| Formula | Symmetry | Functional | Mixing energy relative to Ba2H3Br and Sr2H3Br in the P-3m1 structure [meV atom⁻¹] |
|---|---|---|---|
| BaSr3H6Br2 | Cm | RPA@r2SCAN | 0.855 |